1. Lu-substituted polar orthorhombic ZrO2 with Lu on 18.8% of cation sites and 4.69% of the O sites vacant to compensate it, zero external stress, one Zr26Lu6O61 SQS supercell, one domain, index 1 for the long axis and 3 for the polar axis, pointing along P relative to fluorite: r2SCAN (remark: not checked against measurements; the polar phase is strongly distorted; functionals disagree widely) piezoelectric tensor component e33 0.28 C m⁻²
2. gas-phase reaction Co(nacnac)3 → Co(nacnac)2 + nacnac, nacnac: N,N'-dimethyl-2,4-pentanediiminato: r2SCAN-D4//PBE0-D3(BJ) (remark: not checked against measurements; the functionals disagree widely) bond dissociation enthalpy at 298 K 153.2 kJ mol⁻¹
3. quartz (silicon(IV) oxide) (P3221, No. 154), O–Ge defect pair (O_i–Ge_Si), charge +1, spin 1/2, about C1 symmetry, nucleus: Si with 4 O at 1.60 to 1.63 Å, 4.71 Å from the atom with the most spin: DD-PBE0 on HSE06 geometries (remark: the isotropic part lacks core polarization) A_iso(²⁹Si) -0.18 MHz, axial component b of the ²⁹Si hyperfine tensor (A∥ = a + 2b) -0.26 MHz
4. amorphous Al2O3 with 7.2 OH/nm², MoO2Cl2 adsorbed on a full inhibitor layer of 1,2-ethanedithiol (bound by ethanedithiol + OH* → C2H5S2* + H2O; 2.7 per nm²), in-plane cell area 1.11 nm²: transition-state theory on rev-vdW-DF2//r2SCAN+rVV10 (remark: not checked against measurements; one patch of a glass that a learned potential made; the slab has a lower form; with estimated vibrations) Arrhenius activation energy for molecular desorption (400 °C) 0.82 eV, log10 k_des (k_des in s⁻¹) for desorption of the intact molecule at 250 °C 10.7, log10 k_des (k_des in s⁻¹) for desorption of the intact molecule at 400 °C 12.5